Calculated properties

Formula, Space group, Case, Functional, Result
SnGeO4, Cmmm, germanium on the tin site, r2SCAN with HSE06 band edges, transition level above valence band (+1/0) 0.58 eV; transition level below conduction band (+1/0) 2.39 eV
CuAlCOCl4, P-1, "(001) surface, ending in Cl over Cl and CuAlCO", r2SCAN+rVV10, tensile surface stress averaged over directions 0.2 N/m
BiSiTe3, P-31m, "neutral bismuth vacancy, Bi-rich", r2SCAN+rVV10, formation energy 2.3 eV
CrBaC, P4/nmm, -, r2SCAN+rVV10, formation energy 0.0 eV per atom